First-principles data

We ran RPBE//rev-vdW-DF2 on Ru(C2H5)Cp(CO)2 adsorbed on Ru(10-15) precovered with 8.9 NH per nm² (surface cell area 1.69 nm²) (remark: the same calculation in rev-vdW-DF2 missed its lab check on clean surfaces; it binds differently on the clean surface) and found that its ΔE_ads relative to the clean surface (positive = weaker adsorption) is 2.02 eV.
When RhCl(PF3)2 + SiH4 → Rh(SiH3)(PF3)2 + HCl (silylation, gas phase) is calculated with ωB97M-V//ωB97X-D3(BJ) (remark: not checked against measurements; the saddle lies below the separated products), the enthalpy barrier at 298 K with respect to the free reactants on the singlet potential energy surface is 9.9 kJ/mol.
We ran rev-vdW-DF2 on the band of the antisymmetric Si-O stretch of O bonded to two Si (one mode per cell) at the reacting site after the step O-H* + Si(nPr)Cl3 → O-SiCl3* + C3H8 on Q³ α-cristobalite SiO2(101) surface (4.9 SiOH nm⁻²) (cell area 1.6 nm²) (remark: not checked against measurements; the product may have lower forms) and found that its IR intensity per cell from the dynamic dipole normal to the surface is 320 km/mol.
When an In atom (bonded to 6 O; 3.39 Å from the defect) at interstitial H (charge -1; as H on metal; nearest metals Ga at 1.7 Å, In at 1.9 Å, Zn at 2.7 Å, In at 3.1 Å and Zn at 3.2 Å) in a-In–Ga–Zn–O with cation ratio In:Ga:Zn = 1:1:2 is calculated with r2SCAN meta-GGA (remark: not checked against measurements; a learned potential made the glass; usually not the lowest form at this charge; without the cell's charged background, about 0.2 eV higher per unit of positive charge; with the core hole its sign may differ), the initial-state ΔBE(In 1s) vs. the In mean in the defect-free film is -0.14 eV and the In 1s binding energy shift without final-state effects, relative to the same atom in the absence of the defect is 0.10 eV.
We ran transition-state theory on r2SCAN+rVV10 on (cyclopentadienyl)tris(dimethylamido)hafnium adsorbed on a full inhibitor layer of benzotriazole (bound by benzotriazole + NH2* → C6H4N3* + NH3; 3.4 per nm²) on a-Si3N4 slab terminated by NH2 (4.3 nm⁻²) and NH (4.3 nm⁻²) (1.16 nm² supercell) (remark: not checked against measurements; one patch of a glass that a learned potential made; the slab has a lower form; with estimated vibrations) and found that its Arrhenius Ea for molecular desorption at 250 °C is 0.63 eV, its log10 of the attempt frequency for molecular desorption in s⁻¹ at 250 °C is 19.1, its log10 of the rate constant for non-dissociative desorption in s⁻¹ at 150 °C is 11.5 and its log10 of the rate constant for non-dissociative desorption in s⁻¹ at 250 °C is 13.0.
We ran harmonic transition-state theory on r2SCAN+rVV10//rev-vdW-DF2 on BN* → B* + N* on Si-terminated NiSi2(111) (remark: the same calculation in rev-vdW-DF2 missed its lab check on barriers; the surface itself rearranges) and found that its log₁₀ of the forward rate constant kf (s⁻¹) at 200 °C is -13.8, its log₁₀ of the forward rate constant kf (s⁻¹) at 300 °C is -9.2 and its log₁₀ of the forward rate constant kf (s⁻¹) at 400 °C is -5.9.
When the aqueous equilibrium [Cu(H2O)6]²⁺ + C2H4O7P2⁴⁻ ⇌ [Cu(C2H5O7P2)(OH)(H2O)2]²⁻ + 3 H2O (ligand, in any protonation state: 1-hydroxyethane-1,1-diphosphonate) is calculated with ωB97M-V/SMD//B3LYP-D4 with no outer waters (remark: this method missed its lab check; the method's mean absolute error on like measurements is 8.1 log units), the log₁₀ K_bind (25 °C) is 33.9 and the standard molar Gibbs energy of reaction at 25 °C is -193.6 kJ/mol.
We ran DD-RSH-CAM on a substitutional Ag dopant (Ag_Si) in c-elemental silicon and found that its distance between Ag and its nearest neighbor Si in the +1 charge state is 2.43 Å, its displacement of Ag from the lattice site in charge state +1 is 0.18 Å, its distance between Ag and its nearest neighbor Si in the 0 charge state is 2.41 Å, its displacement of Ag from the lattice site in charge state 0 is 0.12 Å, its distance between Ag and its nearest neighbor Si in the -1 charge state is 2.39 Å and its displacement of Ag from the lattice site in charge state -1 is 0.07 Å.
We ran ωB97M-V//ωB97X-D3(BJ) on the gas-phase ligand-exchange reaction PtF6 + AlCl3 → PtClF5 + AlCl2F and found that its Eckart tunneling correction factor for the highest transition state at 100 °C is 1, its Eckart tunneling correction factor for the highest transition state at 200 °C is 1, its Eckart tunneling correction factor for the highest transition state at 300 °C is 1 and its Eckart tunneling correction factor for the highest transition state at 400 °C is 1.
When an isolated S⁰–Mn⁰ atom pair (ΔE = E_pair − ΣE_atom, lowest electronic state identified) is calculated with scalar-relativistic ωB97M-V (remark: not checked against measurements), the interaction energy ΔE_int at 1.8 Å is -1.845 eV.
We ran HSE06 (partly with r2SCAN force constants) + T-matrix and Boltzmann transport on substitutional H on the O site (H_O) in alpha-aluminum(III) oxide [R-3c] (1×10²⁰ cm⁻³ defects in the -1 charge state, H displaced on relaxation into an interstitial–vacancy-like pair, without phonon–carrier scattering) (remark: the same calculation in r2SCAN missed its lab check on dopants that give free carriers; the defect's scattering is probably a little low) and found that its κ_lat perpendicular to c at 300 K is 28.3 W/m·K and its κL ∥ c at 300 K is 28.8 W/m·K.
We ran RPBE//r2SCAN+rVV10 on the reaction Hf* + F* + HI(g) → HfI* + HF(g) at a top Hf atom (originally bonded to already come out onto the surface, 6.3 Å from its site, and has 6 F) on F-covered monoclinic HfO2(-111), 18.3 F atoms/nm² (after surface restructuring, in a cell of 1.31 nm²) (remark: not checked against measurements; the surface has many rebuilt forms, and lower ones may exist; the surface is metastable, as it has a lower form) and found that its reaction energy for uptake of the ligand is 0.75 eV.